First-principles data

When GaInS₃ in Cmc2₁, orthorhombic is calculated with HSE06+D3, the energy of formation is -0.8 eV/atom.
We ran r2SCAN+rVV10 on SrAuBi in P4/nmm and found that its energy of formation is -0.7 eV/atom.
We ran r2SCAN+rVV10 on LaLiSb₂ in P4/nmm, tetragonal and found that its energy of formation is -1.1 eV/atom.
We ran r2SCAN+rVV10 on IIrY in C2/m, monoclinic and found that its energy of formation is -0.7 eV/atom.
We ran DFT-PBE on AuHf in P4/nmm, tetragonal and found that its energy of formation is -0.5 eV/atom.
We ran DFT (r2SCAN) on In₄KNi in P4/nbm, tetragonal and found that its energy of formation is -0.1 eV/atom.
When In₂KLa₅N₂ in Pmma, orthorhombic is calculated with DFT-PBE, the energy of formation is -0.7 eV/atom.
When O₆SbSrTa in P312, trigonal is calculated with DFT-PBE, the energy of formation is -2.4 eV/atom.
We ran DFT (r2SCAN) on Ba₂Ge₂Mg in Cmcm, orthorhombic and found that its energy of formation is -0.7 eV/atom.
We ran DFT (r2SCAN) on GdHI in P-6m2, hexagonal and found that its energy of formation is -0.9 eV/atom.
When Ca₂CoMnSi₂ in P-4m2, tetragonal is calculated with DFT (r2SCAN), the energy of formation is -0.5 eV/atom.
When Mg₂Na₃O₆Sb in C2/m, monoclinic is calculated with r2SCAN+rVV10, the energy of formation is -2.3 eV/atom.